gas-phase reaction PF3 → PF2 + F by a collision-limit estimate on ωB97M(2)//PBE0-D3(BJ) with Lindemann falloff (remark: not checked against measurements) -> log10 of the upper limit to the rate constant in s⁻¹ at 300 °C in 100 Pa of N2 -35.9
gas-phase reaction Mo((CH3)3CN)2(N(CH3)2)2 → Mo((CH3)3CN)2(N(CH3)2) + N(CH3)2 by a collision-limit estimate on ωB97M-V//PBE0-D3(BJ) with Lindemann falloff (remark: not checked against measurements) -> log10 of the upper limit to the rate constant in s⁻¹ at 300 °C in 100 Pa of N2 -7.0
the gas-phase reaction Ni(CH2CHCH2)2 → Ni(CH2CHCH2) + CH2CHCH2 by a collision-limit estimate on ωB97M-V//PBE0-D3(BJ) with Lindemann falloff (remark: not checked against measurements; unsure, as CCSD(T) disagrees) -> log10 of the upper limit to the rate constant in s⁻¹ at 300 °C in 100 Pa of N2 -8.8
gas-phase reaction CH3C(O)CHCCH2 → CH2CCHCO + CH3 by a collision-limit estimate on r²SCAN-D4//PBE0-D3(BJ) with Lindemann falloff (remark: not checked against measurements) -> log10 of the upper limit to the rate constant in s⁻¹ at 300 °C in 100 Pa of N2 -11.6